HSE06 run on MgHfO3 (R-3) (remark: doubtful: two programs disagree under PBEsol) finished: formation energy = -3.25 eV atom⁻¹
MS-B86bl run on HfPt3Zr4N2 (Fmmm, no. 69) finished: formation energy = -0.46 eV atom⁻¹
SevenNet-0 (machine-learned potential) run on Ta3Ga (Pm-3n) finished: formation energy = -0.16 eV atom⁻¹
PBEsol run on RbSrBi (P4/nmm, no. 129) finished: formation energy = -0.69 eV atom⁻¹
OFR2 run on Ti3Sn (Pm-3n, no. 223) finished: formation energy = -0.31 eV atom⁻¹
TPSS run on Cd2Zn4SeTe5 (P3m1, no. 156) (remark: doubtful: it includes the strain energy of another functional's geometry) finished: formation energy = -0.41 eV atom⁻¹
PET-OMAD-S (machine-learned potential) run on Ti6AgSb2 (P-62m, no. 189) finished: formation energy = -0.29 eV atom⁻¹
LDA run on Sr2TeBr2 (R-3m, no. 166) finished: formation energy = -2.14 eV atom⁻¹
SevenNet-l3i5 (machine-learned potential) run on AuZnGe (F-43m) finished: formation energy = -0.06 eV atom⁻¹
PBEsol run on beta-zinc diphosphate finished: formation energy = -2.03 eV atom⁻¹ [expt.: Zn2P2O7 (C2/c): formation enthalpy = -600 kcal/mol (single crystal, 298.15 K)]
rVV10 run on ZnBiI (Cmcm, no. 63) finished: formation energy = -0.37 eV atom⁻¹
PET-MAD-S 1.6+D3(BJ) (machine-learned potential) run on m-gallium(II) telluride finished: formation energy = -0.44 eV atom⁻¹ [expt.: formation enthalpy = -78.8 kJ/mol (298 K, calorimetry)]
HSE06 run on VW3 (Immm, no. 71) (remark: doubtful: it includes the strain energy of another functional's geometry) finished: formation energy = -0.10 eV atom⁻¹
r2SCAN+rVV10 run on RbCu3S2 (C2/m, no. 12) finished: formation energy = -0.61 eV atom⁻¹
HSE06 run on Hg4SSeTe2 (I-42m, no. 121) finished: formation energy = -0.24 eV atom⁻¹
MACE-MPA-0 (machine-learned potential) run on Ti2GeO6 (P-31m, no. 162) finished: formation energy = -2.59 eV atom⁻¹
HSE06 run on MgYCuGa (F-43m, no. 216) finished: formation energy = -0.41 eV atom⁻¹
TPSS run on SrMg5Bi4 (P-3m1, no. 164) (remark: doubtful: it includes the strain energy of another functional's geometry) finished: formation energy = -0.41 eV atom⁻¹
r2SCAN+SOC run on InTi2C (R3m, no. 160) finished: formation energy = -0.80 eV atom⁻¹
RPA@r2SCAN run on V2Ni (Fmmm, no. 69) finished: formation energy = -0.12 eV atom⁻¹
r2SCAN run on V2Os (P-3m1, no. 164) finished: formation energy = -0.44 eV atom⁻¹
r2SCAN+SOC run on Be2Zn3S3Te2 (R3m, no. 160) (remark: doubtful: it includes the strain energy of another functional's geometry) finished: formation energy = -0.73 eV atom⁻¹
LDA run on Sb3AsNb4O16 (P1) (remark: doubtful: it includes the strain energy of another functional's geometry) finished: formation energy = -2.44 eV atom⁻¹
OFR2 run on CaNi3ZnAl (P2/m) finished: formation energy = -0.35 eV atom⁻¹